First-principles data

hydroxylated wurtzite ZnO(0001), with 5.6 bridging OH per nm², surface Zn atom (bonded to 3 O, and to C of the adsorbate; 1.0 Å below the adsorbate-free surface's top heavy atom) beside reacted GaEt3 (split into C4H10Ga (on O) and C2H5 (on Zn)), coverage 0.92 per nm²
functional: PBEsol ΔSCF on r2SCAN+rVV10 geometries
remark: its lab check passed, but had no case like this; the slab has an unscreened polarization field; the slab's own field lowers the top's lines by roughly 0.2 eV against the substrate's; other products may be lower
ΔBE(Zn 2p3/2) vs. the substrate peak: -0.12 eV